Relaxed structures from a DFT study of an ordered monolayer of the carboxylic acid C8H8O2 (R-COOH → RCOO* + H*, R = benzyl, H* on a surface anion) on bare anatase TiO2(101)

They can include metastable forms, forms that only their symmetry keeps from distorting, and reference structures, such as a clean host or a free molecule. Many lattices were held, and may come from another functional. Learned potentials proposed many of the starting structures, and made any amorphous part.

A slab (16 C, 16 H, 36 O and 16 Ti atoms), relaxed in rev-vdW-DF2 with the first 12 atoms held:
84
Lattice="1.8875 5.1237 0 -7.5501 0 0 0 0 42" pbc="T T F"
O -3.777 1.525 1
O -0.002 1.525 1
O -5.664 3.627 1.66
O -1.889 3.627 1.66
Ti -3.776 3.12 1.878
Ti -0.001 3.12 1.878
Ti -3.777 0.345 2.408
Ti -0.002 0.345 2.408
O -3.777 5.083 2.402
O -0.002 5.083 2.402
O -3.776 2.171 3.378
O -0.001 2.171 3.378
O -5.663 5.033 4.479
O -1.888 5.033 4.48
Ti -3.776 1.651 5.323
Ti -0.002 1.654 5.323
O -5.664 2.07 5.395
O -1.89 2.069 5.395
O -3.776 3.567 5.983
O -0.001 3.565 5.982
Ti -5.663 3.934 6.069
Ti -1.89 3.933 6.073
O -3.78 0.631 6.888
O -0.006 0.631 6.887
O -5.663 3.551 8.043
O -1.888 3.55 8.042
Ti -3.781 0.233 8.819
Ti -0.007 0.23 8.817
O -5.669 0.63 8.928
O -1.894 0.63 8.929
O -3.78 2.107 9.544
O -0.005 2.106 9.543
Ti -5.667 2.483 9.658
Ti -1.891 2.484 9.659
O -5.68 4.319 10.415
O -1.904 4.319 10.415
O -5.658 2.133 11.607
O -1.883 2.133 11.608
Ti -5.697 3.968 12.339
Ti -1.923 3.966 12.341
O -3.792 4.352 12.427
O -0.016 4.352 12.428
O -3.787 0.685 13.117
O -0.011 0.686 13.118
Ti -5.638 1.07 13.221
Ti -1.863 1.07 13.223
O -5.71 2.899 13.957
O -1.936 2.9 13.959
H -6.063 2.872 14.945
H -2.289 2.873 14.947
O -5.714 0.521 15.115
O -1.94 0.521 15.116
C -6.27 1.055 16.17
C -2.495 1.055 16.172
O -6.522 2.286 16.247
O -2.748 2.285 16.251
H -4.414 4.204 16.971
H -0.636 4.202 16.971
C -6.631 0.088 17.271
H -3.963 0.057 17.283
C -2.855 0.085 17.272
H -0.188 0.062 17.284
H -6.141 2.549 18.516
H -2.37 2.545 18.522
C -6.157 0.402 18.677
C -2.384 0.397 18.68
C -5.999 1.695 19.178
C -2.227 1.69 19.183
H -4.159 3.436 19.161
H -0.386 3.431 19.161
C -0.281 4.444 19.545
C -4.053 4.45 19.544
C -5.669 1.895 20.52
C -1.898 1.887 20.524
H -5.556 2.91 20.891
H -1.787 2.902 20.897
C 0.038 4.644 20.887
C -3.734 4.651 20.885
C -5.485 0.82 21.383
C -1.714 0.812 21.386
H -3.597 3.792 21.544
H 0.174 3.783 21.545
H -5.231 0.99 22.432
H -1.461 0.98 22.436

A slab (16 C, 16 H, 36 O and 16 Ti atoms), relaxed in rev-vdW-DF2 with the first 12 atoms held:
84
Lattice="1.8875 5.1237 0 -7.5501 0 0 0 0 42" pbc="T T F"
O -3.777 1.525 1
O -0.002 1.525 1
O -5.664 3.627 1.66
O -1.889 3.627 1.66
Ti -3.776 3.12 1.878
Ti -0.001 3.12 1.878
Ti -3.777 0.345 2.408
Ti -0.002 0.345 2.408
O -3.777 5.083 2.402
O -0.002 5.083 2.402
O -3.776 2.171 3.378
O -0.001 2.171 3.378
O -5.666 5.034 4.483
O -1.889 5.035 4.484
Ti -0.005 1.65 5.317
Ti -3.778 1.651 5.321
O -5.667 2.071 5.396
O -1.891 2.071 5.397
O -3.779 3.567 5.985
O -0.005 3.567 5.989
Ti -5.667 3.927 6.084
Ti -1.891 3.932 6.082
O -3.783 0.639 6.891
O -0.006 0.637 6.888
O -5.666 3.559 8.049
O -1.9 3.563 8.05
Ti -3.784 0.249 8.818
Ti -0.01 0.246 8.804
O -5.673 0.647 8.935
O -1.897 0.647 8.931
O -0.01 2.122 9.541
O -3.786 2.115 9.574
Ti -5.677 2.489 9.688
Ti -1.896 2.497 9.676
O -5.672 4.337 10.412
O -1.897 4.339 10.415
O -5.715 2.166 11.638
O -1.869 2.17 11.621
Ti -5.676 4.013 12.314
Ti -1.923 4.022 12.338
O -3.789 4.416 12.404
O -0.01 4.402 12.428
O -3.795 0.732 13.112
O -0.004 0.706 13.184
Ti -1.868 1.102 13.232
Ti -5.647 1.12 13.308
O -5.615 2.946 13.978
O -1.935 2.944 13.961
H -5.413 3.404 14.892
H -2.177 2.944 14.966
O -5.661 0.427 15.124
O -1.986 0.556 15.102
C -6.428 0.119 16.139
C -2.419 1.088 16.213
O -5.22 4.194 16.172
O -2.529 2.33 16.364
H -0.671 4.209 16.904
H -5.875 2 17.003
H -3.921 0.129 17.318
C -2.815 0.089 17.273
C -6.471 1.116 17.276
H 0.023 1.451 17.34
H -4.273 3.62 18.254
C -2.279 0.28 18.674
C -6.062 0.615 18.653
H -2.324 2.431 18.707
H -0.256 3.281 18.971
C -4.091 4.392 19.004
C -2.108 1.527 19.276
H -5.818 2.626 19.369
C -0.121 4.261 19.431
C -5.784 1.573 19.636
C -3.775 4.029 20.315
C -1.683 1.619 20.604
H -3.727 2.976 20.569
C 0.301 4.352 20.756
C -5.47 1.207 20.943
H -1.562 2.603 21.057
H 0.513 3.442 21.32
C -3.525 4.985 21.292
C -1.425 0.475 21.352
H -5.269 1.979 21.69
H -3.277 4.682 22.313
H -1.087 0.555 22.388

A slab (16 C, 16 H, 36 O and 16 Ti atoms), relaxed in rev-vdW-DF2 with the first 12 atoms held:
84
Lattice="1.8875 5.1237 0 -7.5501 0 0 0 0 42" pbc="T T F"
O -3.777 1.525 1
O -0.002 1.525 1
O -5.664 3.627 1.66
O -1.889 3.627 1.66
Ti -3.776 3.12 1.878
Ti -0.001 3.12 1.878
Ti -3.777 0.345 2.408
Ti -0.002 0.345 2.408
O -3.777 5.083 2.402
O -0.002 5.083 2.402
O -3.776 2.171 3.378
O -0.001 2.171 3.378
O -5.666 5.034 4.478
O -1.888 5.033 4.48
Ti -3.778 1.649 5.319
Ti -0.004 1.649 5.317
O -5.666 2.069 5.392
O -1.89 2.068 5.396
O -3.778 3.566 5.978
O -0.003 3.565 5.985
Ti -5.665 3.926 6.077
Ti -1.891 3.928 6.081
O -3.782 0.635 6.888
O -0.001 0.633 6.884
O -5.66 3.555 8.042
O -1.901 3.558 8.046
Ti -3.779 0.242 8.811
Ti -0.006 0.241 8.802
O -5.667 0.639 8.934
O -1.893 0.645 8.921
O -0.006 2.117 9.53
O -3.781 2.112 9.571
Ti -5.672 2.486 9.677
Ti -1.891 2.488 9.679
O -5.68 4.333 10.407
O -1.873 4.331 10.409
O -5.713 2.161 11.623
O -1.86 2.163 11.626
Ti -5.664 4.016 12.314
Ti -1.897 4.022 12.326
O -3.779 4.416 12.377
O 0.002 4.402 12.444
O -3.776 0.734 13.087
O 0.002 0.701 13.189
Ti -5.645 1.115 13.273
Ti -1.877 1.109 13.26
O -5.608 2.93 13.965
O -1.914 2.955 13.954
H -5.368 3.381 14.882
H -2.019 2.993 14.985
O -5.592 0.366 15.06
O -1.98 0.613 15.161
C -4.314 5.084 16.134
O -5.07 4.086 16.153
C -2.119 1.212 16.315
O -2.164 2.462 16.426
H -4.96 1.288 17.216
H -6.657 1.668 17.262
H 0.526 4.678 17.342
H -1.216 4.751 17.308
C -5.949 0.817 17.351
C -2.209 0.256 17.484
H -4.028 3.241 18.138
H -0.826 2.418 18.598
C -6.055 0.196 18.723
C -2.191 0.773 18.904
C -4.112 3.945 18.967
C -1.375 1.824 19.332
H -6.15 2.141 19.632
H -1.689 4.386 19.563
C -6.112 1.066 19.815
C -2.903 0.059 19.876
C -4.112 3.468 20.279
H -4.039 2.397 20.455
C -1.235 2.106 20.691
H -0.56 2.904 21.002
C -6.112 0.592 21.123
C -2.761 0.338 21.236
C -4.177 4.344 21.361
C -1.908 1.359 21.651
H -6.152 1.301 21.955
H -1.439 4.879 21.965
H -4.17 3.955 22.383
H -1.775 1.576 22.715

A slab (16 C, 16 H, 52 O and 24 Ti atoms), relaxed in rev-vdW-DF2 with the first 18 atoms held:
108
Lattice="-5.6626 -5.1237 0 5.6626 -5.1237 0 0 0 42" pbc="T T F"
O -0.002 -8.722 1
O -1.889 -3.598 1
O 1.886 -3.598 1
O -1.889 -6.62 1.66
O 1.886 -6.62 1.66
O -0.002 -1.496 1.66
Ti -0.001 -7.128 1.878
Ti -1.889 -2.004 1.878
Ti 1.886 -2.004 1.878
Ti -0.002 -9.903 2.408
O -3.777 -5.164 2.402
O -0.002 -5.164 2.402
O 3.773 -5.164 2.402
Ti -1.89 -4.779 2.408
Ti 1.885 -4.779 2.408
O -0.001 -8.077 3.378
O -1.889 -2.953 3.378
O 1.886 -2.953 3.378
O -1.891 -5.21 4.482
O 1.887 -5.213 4.48
O -0.005 -0.089 4.479
Ti -0.001 -8.592 5.319
Ti -1.891 -3.48 5.326
Ti 1.883 -3.468 5.321
O -1.891 -8.179 5.4
O 1.885 -8.175 5.394
O -0.005 -3.051 5.393
O -3.78 -6.681 5.981
O -0.001 -6.681 5.978
O 3.771 -6.678 5.988
Ti -1.89 -6.318 6.084
Ti 1.886 -6.312 6.07
Ti -0.006 -1.191 6.071
O 0.008 -9.614 6.883
O -1.89 -4.484 6.895
O 1.87 -4.491 6.884
O -1.888 -6.692 8.026
O 1.886 -6.691 8.052
O -0.008 -1.564 8.052
Ti -0.005 -9.999 8.807
Ti -1.893 -4.902 8.83
Ti 1.883 -4.881 8.813
O -3.774 -4.48 8.942
O -0.011 -4.482 8.949
O 3.77 -4.504 8.909
O -0.007 -8.129 9.509
O 1.885 -3.005 9.504
O -1.892 -3.017 9.606
Ti -1.893 -7.774 9.663
Ti 1.883 -7.751 9.668
Ti -0.005 -2.628 9.665
O -1.904 -5.973 10.39
O 1.894 -5.901 10.429
O -0.016 -0.766 10.427
O -1.894 -8.168 11.6
O 1.761 -8.068 11.614
O 0.121 -2.929 11.605
Ti -1.901 -6.328 12.348
Ti 1.9 -6.204 12.346
Ti -0.032 -1.06 12.334
O -3.786 -5.888 12.52
O -0.006 -5.888 12.493
O 3.766 -5.861 12.478
O -1.896 -4.331 12.672
Ti -0.056 -4.028 13.145
O 1.854 -4.421 13.246
Ti -3.711 -4.018 13.172
O 0.021 -9.544 13.262
Ti 3.768 -3.915 13.359
O -1.899 -7.319 13.932
O 1.936 -7.34 13.967
O -0.092 -2.213 13.957
H 2.571 -7.077 14.726
H -0.767 -2.036 14.675
O -0.719 -4.506 14.993
O -2.991 -4.515 15.054
O 3.785 -4.583 15.282
C -1.838 -4.621 15.603
H -0.517 -6.962 15.838
O 3.678 -6.776 15.771
C 3.882 -5.562 16.098
H 0.696 -1.34 16.146
H 1.233 -8.427 16.772
C -0.152 -6.778 16.851
H 2.494 -2.739 17.047
C -1.778 -4.825 17.096
C 0.705 -1.55 17.219
C 0.836 -7.612 17.383
H -2.762 -5.184 17.438
C 4.263 -5.266 17.532
H -1.651 -3.801 17.502
C -0.668 -5.716 17.607
H 4.538 -4.202 17.619
C 1.74 -2.336 17.731
H 3.347 -5.426 18.132
C -0.288 -1.028 18.06
C 1.312 -7.406 18.68
C -0.178 -5.512 18.904
H 2.079 -8.065 19.097
C 1.818 -2.583 19.103
C 0.8 -6.352 19.441
C -0.208 -1.298 19.433
H -0.562 -4.676 19.496
H 2.636 -3.183 19.509
C 0.843 -2.057 19.953
H -0.976 -0.899 20.103
H 1.167 -6.176 20.455
H 0.893 -2.245 21.028

A slab (16 C, 16 H, 52 O and 24 Ti atoms), relaxed in rev-vdW-DF2 with the first 18 atoms held:
108
Lattice="-9.4376 5.1237 0 -1.8875 -5.1237 0 0 0 42" pbc="T T F"
O -1.889 -3.598 1
O -7.552 1.525 1
O -3.777 1.525 1
O -7.552 -1.496 1.66
O -3.777 -1.496 1.66
O -9.44 3.627 1.66
Ti -5.664 -2.004 1.878
Ti -1.889 -2.004 1.878
Ti -7.551 3.12 1.878
Ti -1.89 -4.779 2.408
O -9.439 -0.04 2.402
O -5.664 -0.04 2.402
O -1.889 -0.04 2.402
Ti -7.552 0.345 2.408
Ti -3.777 0.345 2.408
O -5.664 -2.953 3.378
O -1.889 -2.953 3.378
O -7.552 2.171 3.378
O -7.55 -0.091 4.485
O -3.781 -0.091 4.484
O -9.439 5.035 4.473
Ti -1.892 -3.474 5.321
Ti -7.551 1.649 5.325
Ti -3.78 1.654 5.32
O -3.781 -3.054 5.398
O -9.439 2.066 5.393
O -5.664 2.071 5.394
O -5.665 -1.561 5.991
O -1.895 -1.557 5.974
O -7.55 3.566 5.984
Ti -7.553 -1.189 6.082
Ti -3.778 -1.192 6.075
Ti -9.441 3.929 6.065
O -1.898 -4.492 6.881
O -7.539 0.63 6.893
O -3.786 0.634 6.892
O -9.453 3.545 8.011
O -7.544 -1.573 8.059
O -3.776 -1.563 8.059
Ti -1.893 -4.9 8.816
Ti -7.552 0.227 8.828
Ti -3.783 0.25 8.811
O -9.444 0.614 8.911
O -1.896 0.649 8.927
O -5.662 0.623 8.962
O -7.548 2.111 9.507
O -5.672 -3.006 9.557
O -1.896 -3.028 9.561
Ti -9.443 2.478 9.63
Ti -3.776 -2.638 9.668
Ti -5.672 2.491 9.688
O -7.568 -0.799 10.442
O -3.753 -0.781 10.434
O -9.464 4.287 10.373
O -9.36 2.108 11.548
O -3.837 -2.951 11.625
O -5.698 2.14 11.649
Ti -3.806 -1.083 12.324
Ti -9.399 3.923 12.331
Ti -7.594 -1.114 12.381
O -5.679 -0.696 12.422
O -9.435 -0.805 12.487
O -1.894 -0.781 12.499
O -1.886 -4.349 12.722
Ti -3.687 -4.074 13.164
O -3.755 0.66 13.231
Ti -9.482 1.198 13.242
O -7.592 0.688 13.261
Ti -5.679 1.094 13.256
O -9.461 2.894 13.902
O -3.873 -2.248 13.975
O -5.576 2.914 13.985
H -4.117 -1.94 14.868
H -7.183 -2.21 14.992
O -10.211 0.522 15.028
O -1.159 0.498 15.051
O -5.643 0.53 15.182
C -1.899 -4.91 15.546
H -1.832 -2.167 15.826
C -5.318 1.13 16.286
O -4.986 2.347 16.347
H -8.716 3.713 16.621
C -2.045 -1.895 16.864
C -9.353 4.587 16.857
H -3.78 -3.176 17.035
H -5.208 -0.765 17.258
C -3.129 -2.457 17.542
C -1.186 -0.998 17.517
H -10.639 0.093 17.536
C -5.368 0.285 17.536
H -7.114 2.433 17.756
H -4.53 0.597 18.186
C -6.673 0.391 18.306
C -7.439 1.562 18.331
C -1.462 -0.643 18.842
C -3.37 -2.127 18.879
H -6.529 -1.641 19.019
C -7.099 -0.709 19.064
C -8.595 1.636 19.113
H -9.182 2.556 19.129
H -4.21 -2.582 19.412
H -0.801 0.062 19.355
C -2.546 -1.205 19.524
C -8.245 -0.633 19.856
C -8.996 0.544 19.885
H -8.557 -1.501 20.44
H -9.891 0.612 20.509
H -2.737 -0.93 20.565

A slab (16 C, 16 H, 52 O and 24 Ti atoms), relaxed in rev-vdW-DF2 with the first 18 atoms held:
108
Lattice="-9.4376 5.1237 0 -1.8875 -5.1237 0 0 0 42" pbc="T T F"
O -1.889 -3.598 1
O -7.552 1.525 1
O -3.777 1.525 1
O -7.552 -1.496 1.66
O -3.777 -1.496 1.66
O -9.44 3.627 1.66
Ti -5.664 -2.004 1.878
Ti -1.889 -2.004 1.878
Ti -7.551 3.12 1.878
Ti -1.89 -4.779 2.408
O -9.439 -0.04 2.402
O -5.664 -0.04 2.402
O -1.889 -0.04 2.402
Ti -7.552 0.345 2.408
Ti -3.777 0.345 2.408
O -5.664 -2.953 3.378
O -1.889 -2.953 3.378
O -7.552 2.171 3.378
O -7.552 -0.093 4.483
O -3.78 -0.091 4.483
O -9.438 5.036 4.469
Ti -1.89 -3.458 5.334
Ti -7.552 1.648 5.329
Ti -3.781 1.647 5.324
O -3.781 -3.055 5.397
O -9.438 2.07 5.39
O -5.666 2.066 5.399
O -5.668 -1.559 5.981
O -1.891 -1.558 5.979
O -7.551 3.565 5.983
Ti -9.436 3.95 6.034
Ti -7.552 -1.188 6.072
Ti -3.784 -1.193 6.076
O -1.894 -4.496 6.882
O -7.547 0.623 6.892
O -3.78 0.628 6.894
O -3.792 -1.586 8.043
O -9.44 3.547 8.008
O -7.542 -1.587 8.057
Ti -7.555 0.207 8.837
Ti -3.783 0.215 8.823
Ti -1.887 -4.896 8.851
O -9.437 0.609 8.912
O -5.667 0.616 8.945
O -1.898 0.61 8.936
O -1.891 -3.026 9.503
O -7.555 2.098 9.527
O -5.669 -3.038 9.583
Ti -9.435 2.511 9.56
Ti -3.783 -2.661 9.663
Ti -5.672 2.471 9.673
O -7.56 -0.823 10.441
O -3.787 -0.832 10.415
O -9.438 4.279 10.41
O -9.47 2.058 11.52
O -3.71 -3.024 11.608
O -5.726 2.096 11.63
Ti -3.775 -1.156 12.342
Ti -7.585 -1.194 12.38
O -9.458 -0.843 12.437
O -5.682 -0.798 12.434
O -1.88 -0.778 12.439
Ti -9.445 3.897 12.458
Ti -9.456 1.132 13.045
O -3.781 0.681 13.072
Ti -3.76 -4.057 13.23
O -7.603 0.612 13.232
Ti -5.672 1.018 13.227
O -1.868 -4.521 13.278
O -3.782 -2.228 13.932
O -9.455 2.745 13.915
O -5.656 2.839 13.983
H -3.961 -2.209 15.004
H -5.624 2.824 15.029
O -5.631 0.437 15.119
O -2.038 0.574 15.144
C -4.103 -3.897 16.25
O -4.162 -2.634 16.305
C -5.84 1.024 16.262
O -5.719 2.268 16.417
H -9.851 3.73 16.663
H -6.235 -0.919 17.051
H -2.757 -0.566 17.274
C -6.313 0.124 17.384
H -7.393 0.354 17.484
C -2.291 0.404 17.511
H -7.526 3.45 17.495
C -9.481 4.362 17.476
C -8.176 4.205 17.947
C -0.883 0.209 18.039
H -2.91 0.935 18.248
H -4.896 -1.718 18.733
C -5.617 0.311 18.712
C -9.588 -0.108 18.983
H -6.19 2.377 18.985
C -2.28 -4.091 19.059
C -4.919 -0.767 19.272
H -8.573 -0.24 19.369
C -5.641 1.532 19.403
H -2.928 -3.321 19.487
C -10.414 0.874 19.533
H -10.043 1.522 20.331
C -4.239 -0.625 20.482
C -4.957 1.676 20.61
H -3.694 -1.474 20.904
H -4.973 2.638 21.128
C -4.247 0.601 21.151
H -3.706 0.717 22.093

A slab (8 C, 8 H, 34 O and 16 Ti atoms), relaxed in rev-vdW-DF2 with the first 12 atoms held:
66
Lattice="1.8875 5.1237 0 -7.5501 0 0 0 0 42" pbc="T T F"
O -3.777 1.525 1
O -0.002 1.525 1
O -5.664 3.627 1.66
O -1.889 3.627 1.66
Ti -3.776 3.12 1.878
Ti -0.001 3.12 1.878
Ti -3.777 0.345 2.408
Ti -0.002 0.345 2.408
O -3.777 5.083 2.402
O -0.002 5.083 2.402
O -3.776 2.171 3.378
O -0.001 2.171 3.378
O -5.66 5.036 4.475
O -1.892 5.033 4.483
Ti -3.777 1.653 5.324
Ti -0.003 1.651 5.324
O -5.664 2.07 5.392
O -1.892 2.068 5.398
O -3.775 3.564 5.993
O -0.005 3.568 5.969
Ti -5.666 3.933 6.065
Ti -1.888 3.935 6.074
O -3.778 0.628 6.89
O -0.009 0.633 6.886
O -5.691 3.543 8.015
O -1.863 3.556 8.063
Ti -3.777 0.236 8.82
Ti -0.01 0.224 8.823
O -5.671 0.609 8.921
O -1.893 0.639 8.943
O -3.775 2.122 9.488
O -0.011 2.087 9.588
Ti -5.67 2.478 9.625
Ti -1.895 2.491 9.678
O -5.695 4.28 10.378
O -1.887 4.342 10.45
O -5.557 2.104 11.556
O -1.992 2.162 11.639
Ti -5.644 3.936 12.337
Ti -1.952 4.035 12.365
O -3.786 4.349 12.474
O -0.018 4.356 12.494
O 0 0.784 12.74
Ti -1.81 1.049 13.169
Ti -5.69 1.203 13.227
O -3.799 0.638 13.338
O -5.676 2.898 13.902
O -1.933 2.858 14
H -2.113 3.112 14.927
O -1.156 0.479 15.043
O -6.427 0.511 15.06
C -0.01 0.191 15.541
H -4.572 2.145 16.256
H 1.125 3.711 16.69
C -5.709 4.534 16.85
H -2.341 1.314 16.917
C -3.924 2.766 16.881
C -2.66 2.302 17.252
C -4.367 4.028 17.297
H -0.497 0.077 17.608
C -1.821 3.098 18.038
C -3.524 4.814 18.092
H -0.832 2.735 18.331
H -5.744 0.68 18.419
C -2.258 4.356 18.459
H -1.612 4.986 19.076

A slab (8 C, 8 H, 34 O and 16 Ti atoms), relaxed in rev-vdW-DF2 with the first 12 atoms held:
66
Lattice="1.8875 5.1237 0 -7.5501 0 0 0 0 42" pbc="T T F"
O -3.777 1.525 1
O -0.002 1.525 1
O -5.664 3.627 1.66
O -1.889 3.627 1.66
Ti -3.776 3.12 1.878
Ti -0.001 3.12 1.878
Ti -3.777 0.345 2.408
Ti -0.002 0.345 2.408
O -3.777 5.083 2.402
O -0.002 5.083 2.402
O -3.776 2.171 3.378
O -0.001 2.171 3.378
O -5.66 5.036 4.476
O -1.891 5.032 4.482
Ti -3.772 1.645 5.335
Ti -0.007 1.661 5.313
O -5.665 2.072 5.389
O -1.889 2.066 5.399
O -3.774 3.563 5.996
O -0.004 3.569 5.966
Ti -5.662 3.926 6.056
Ti -1.89 3.943 6.08
O -3.783 0.625 6.891
O -0.001 0.635 6.883
O -5.694 3.545 8.023
O -1.856 3.551 8.057
Ti -0.022 0.252 8.786
Ti -3.768 0.208 8.863
O -5.671 0.615 8.926
O -1.888 0.631 8.94
O -3.773 2.121 9.472
O -0.005 2.087 9.604
Ti -5.65 2.462 9.613
Ti -1.895 2.509 9.688
O -5.679 4.292 10.371
O -1.902 4.323 10.452
O -5.506 2.14 11.596
O -2.033 2.128 11.614
Ti -5.707 4.049 12.24
Ti -1.897 3.921 12.502
O -0.021 4.324 12.478
O -3.793 4.351 12.561
O -0.01 0.805 12.698
Ti -5.694 1.093 13.15
Ti -1.89 1.153 13.24
O -3.788 0.677 13.345
O -1.815 2.832 13.985
O -5.793 2.946 13.958
H 0.957 3.104 14.501
O -1.117 0.397 15.031
O -6.402 0.627 15.041
C 0.04 0.268 15.562
H -4.498 2.369 16.287
H -2.291 1.476 16.907
C -3.834 2.967 16.918
H 1.181 3.999 16.982
C -5.584 4.773 16.953
C -2.581 2.464 17.268
C -4.238 4.232 17.359
H -0.256 0.44 17.65
C -1.717 3.224 18.059
C -3.366 4.988 18.151
H -0.736 2.83 18.343
H -5.556 0.859 18.494
C -2.11 4.49 18.5
H -1.441 5.093 19.117

A slab (8 C, 8 H, 34 O and 16 Ti atoms), relaxed in rev-vdW-DF2 with the first 12 atoms held:
66
Lattice="1.8875 5.1237 0 -7.5501 0 0 0 0 42" pbc="T T F"
O -3.777 1.525 1
O -0.002 1.525 1
O -5.664 3.627 1.66
O -1.889 3.627 1.66
Ti -3.776 3.12 1.878
Ti -0.001 3.12 1.878
Ti -3.777 0.345 2.408
Ti -0.002 0.345 2.408
O -3.777 5.083 2.402
O -0.002 5.083 2.402
O -3.776 2.171 3.378
O -0.001 2.171 3.378
O -5.661 5.036 4.476
O -1.892 5.033 4.481
Ti -0.003 1.65 5.324
Ti -3.778 1.655 5.322
O -5.664 2.07 5.392
O -1.891 2.067 5.398
O -3.775 3.563 5.992
O -0.005 3.569 5.969
Ti -5.666 3.933 6.07
Ti -1.888 3.934 6.072
O -3.78 0.629 6.886
O -0.005 0.634 6.888
O -5.69 3.543 8.019
O -1.863 3.558 8.059
Ti -3.775 0.243 8.813
Ti -0.008 0.222 8.825
O -5.669 0.609 8.927
O -1.891 0.645 8.933
O -3.774 2.125 9.483
O -0.009 2.086 9.596
Ti -5.669 2.479 9.637
Ti -1.892 2.492 9.673
O -5.701 4.283 10.382
O -1.865 4.345 10.442
O -5.542 2.111 11.564
O -2.005 2.167 11.637
Ti -5.625 3.942 12.342
Ti -1.933 4.049 12.349
O -3.774 4.361 12.462
O -0.003 4.366 12.505
O 0.012 0.796 12.743
Ti -1.796 1.064 13.17
Ti -5.673 1.205 13.243
O -3.784 0.644 13.334
O -5.673 2.904 13.911
O -1.913 2.882 13.986
H -1.73 3.217 14.886
O -6.408 0.493 15.06
O -1.137 0.518 15.058
C 0.002 0.208 15.556
H 0.161 2.762 15.95
H -5.066 3.651 16.669
H -2.13 2.221 16.826
C -0.247 3.286 16.82
C -5.64 4.573 16.876
C -1.528 3.003 17.298
C 0.551 4.259 17.44
H -6.92 0.045 17.579
C -2.03 3.698 18.404
C 0.047 4.936 18.553
H -3.03 3.475 18.782
H -1.228 0.572 19.047
C -1.238 4.66 19.033
H -3.507 0.076 19.903
